DFT results

Calculations on the (20-25) surface of CaGdCoNi3 in R3m with r2SCAN yield a surface energy of 1.34 J/m2.

Calculations on orthorhombic Ca2OBr2 in Pnma with r2SCAN yield a density of 3.28 g/cm³, a ΔE vs. competing phases of 17 meV per atom and a cohesive energy Ec of 4.59 eV atom⁻¹.

With r²SCAN+rVV10, we obtain for KSmO2 in P63/mmc a V/N of 16.9 Å³/atom.

With r²SCAN+rVV10, we obtain for Bi3SbSe3 in P21/m a V/N of 32.0 Å³/atom.